First-principles data

GaAs, Ge_i migration, path: the lowest for long-range travel, charge +2 by r²SCAN (remark: this method missed its lab check) → migration volume (positive if pressure raises the barrier) 9.3 Å³, lowest slope of migration energy vs. tensile biaxial strain in the (001) plane among hop orientations -57 meV/%, dE_m/dε for in-plane biaxial strain, (001) plane (ε > 0 in tension, max. over orientations) -31 meV/%, lowest (signed) strain coefficient of the migration energy among orientations, under uniaxial tension along [110] -71 meV/%, upper limit over orientations of the slope of hopping barrier versus tensile strain, uniaxial loading along [110] 16 meV/%
C (space group Fd-3m), Sn migration by the vacancy mechanism, path: the lowest for long-range travel, on C's site, paired with a vacancy of C, charge -2 by r²SCAN (remark: depends on the cell's size; this method missed its lab check) → migration volume (positive if pressure raises the barrier) 6.0 Å³, lowest slope of migration energy vs. tensile biaxial strain in the (001) plane among hop orientations -501 meV/%, dE_m/dε for in-plane biaxial strain, (001) plane (ε > 0 in tension, max. over orientations) 92 meV/%, lowest (signed) strain coefficient of the migration energy among orientations, under uniaxial tension along [110] -247 meV/%, upper limit over orientations of the slope of hopping barrier versus tensile strain, uniaxial loading along [110] 333 meV/%
rhombohedral LaAlO3 (space group R-3c, #167), H_i migration, path: the lowest for long-range travel within one plane, charge -1 by GGA-PBEsol (remark: rough, as the host's stress is far from linear; a rival form or path lies close; not checked against measurements) → migration volume (positive if pressure raises the barrier) 5.5 Å³, biaxial strain sensitivity of the activation energy for migration, (001) plane, tension positive -252 meV/%, lowest (signed) strain coefficient of the migration energy among orientations, under uniaxial tension along [100] -96 meV/%, upper limit over orientations of the slope of hopping barrier versus tensile strain, uniaxial loading along [100] 58 meV/%
InP, vacancy-mediated Si diffusion on the In sublattice, path: the lowest for long-range travel, charge -2 by r²SCAN (remark: this method missed its lab check) → migration volume (positive if pressure raises the barrier) -2.8 Å³, lowest slope of migration energy vs. tensile biaxial strain in the (001) plane among hop orientations -51 meV/%, dE_m/dε for in-plane biaxial strain, (001) plane (ε > 0 in tension, max. over orientations) 134 meV/%, lowest (signed) strain coefficient of the migration energy among orientations, under uniaxial tension along [110] -25 meV/%, upper limit over orientations of the slope of hopping barrier versus tensile strain, uniaxial loading along [110] 70 meV/%
HfO2 (space group Pca21, #29), C_i migration, path: the lowest for long-range travel along one line, charge +4 by HSE (remark: a rival form or path lies close; not checked against measurements) → migration volume (positive if pressure raises the barrier) -2.9 Å³, biaxial strain sensitivity of the activation energy for migration, (001) plane, tension positive 53 meV/%, strain derivative of the migration barrier for uniaxial stress along [100] (tensile strain positive) 40 meV/%
4H-SiC, Ru_i migration, path: the lowest for long-range travel within one plane, charge 0 by r²SCAN (remark: a rival form or path lies close; not checked against measurements) → migration volume (positive if pressure raises the barrier) 4.1 Å³, biaxial strain sensitivity of the activation energy for migration, (001) plane, tension positive -281 meV/%, lowest (signed) strain coefficient of the migration energy among orientations, under uniaxial tension along [100] -202 meV/%, upper limit over orientations of the slope of hopping barrier versus tensile strain, uniaxial loading along [100] 37 meV/%
HfZrO4 (space group Pc), Na migration by the interstitial mechanism, an ordered alloy, path: the lowest for long-range travel along one line, charge +1 by GGA-PBEsol (remark: a rival form or path lies close; not checked against measurements) → migration volume (positive if pressure raises the barrier) 3.9 Å³, biaxial strain sensitivity of the activation energy for migration, (001) plane, tension positive -150 meV/%, strain derivative of the migration barrier for uniaxial stress along [100] (tensile strain positive) -111 meV/%
hcp Co (space group P63/mmc), F migration by the interstitial mechanism, path: the lowest for long-range travel by GGA-PBEsol (remark: a rival form or path lies close; the same calculation in RPBE missed its lab check) → migration volume (positive if pressure raises the barrier) -0.1 Å³, biaxial strain sensitivity of the activation energy for migration, (001) plane, tension positive 13 meV/%, lowest (signed) strain coefficient of the migration energy among orientations, under uniaxial tension along [100] -37 meV/%, upper limit over orientations of the slope of hopping barrier versus tensile strain, uniaxial loading along [100] 24 meV/%